Calculated properties

## B2 P1 Sb1 [R3m], (11-20) biaxial strain, ε_∥ = +4.5%, ε_⊥ = 0
PET-OMat-S (machine-learned potential) results
E(ε) − E(0): 54.17 meV atom⁻¹
average of the two in-plane principal stresses (tension taken as positive): 11.62 GPa

## I6 Sn1 Sr2 [C2/m], -1.5% (001) biaxial strain
r²SCAN+D3(BJ) results
E(ε) − E(0): 1.426 meV atom⁻¹
average of the two in-plane principal stresses (tension taken as positive): -0.345 GPa

## 4H-silicon carbide, -0.5% (11-20) biaxial strain
r2SCAN results
E(ε) − E(0): 0.971 meV atom⁻¹
average of the two in-plane principal stresses (tension taken as positive): -2.933 GPa

## F6 K1 Rh1 Sr1 [P312], +1.5% (11-20) biaxial strain
SevenNet-l3i5 (machine-learned potential) results
E(ε) − E(0): 1.352 meV atom⁻¹
average of the two in-plane principal stresses (tension taken as positive): 0.833 GPa

## NbPO5 [P4/nmm], +1.6% biaxial strain in the (100) plane, other dimensions held
SevenNet-0+D3(BJ) (machine-learned potential) results
E(ε) − E(0): 4.798 meV atom⁻¹
average of the two in-plane principal stresses (tension taken as positive): 3.683 GPa

## Cs3 Li2 P2 Rb1 [Pm], uniaxial strain ε = +3% along [100]
PBEsol results
E(ε) − E(0): 0.683 meV atom⁻¹
tension-positive uniaxial stress: 0.211 GPa

## anhydrite (calcium sulfate) [Cmcm], uniaxial strain ε = -0.8% along [100]
LDA results
E(ε) − E(0): 0.326 meV atom⁻¹
tension-positive uniaxial stress: -1.202 GPa

## B3 zinc oxide, uniaxial strain ε = +2.4% along [001]
r2SCAN results
E(ε) − E(0): 1.267 meV atom⁻¹
tension-positive uniaxial stress: 1.506 GPa

## Al1 Cu1 [Pm-3m], +1.6% (001) biaxial strain
PBEsol results
remark: doubtful
E(ε) − E(0): -4.650 meV atom⁻¹

## Mn6 Nb1 Ta2 V3 [Cmmm], +2% (010) biaxial strain
PET-OMat-S (machine-learned potential) results
E(ε) − E(0): 10.61 meV atom⁻¹
average of the two in-plane principal stresses (tension taken as positive): 6.274 GPa

## α-GeTe [R3m], +1.8% shear strain between [11-20] and [1-100]
PET-OMAD-S (machine-learned potential) results
E(ε) − E(0): 0.890 meV atom⁻¹
shear stress τ: 0.602 GPa

## GaAl2P3 [P3m1], -0.8% uniaxial strain along [0001]
AM05 results
E(ε) − E(0): 0.628 meV atom⁻¹
tension-positive uniaxial stress: -1.203 GPa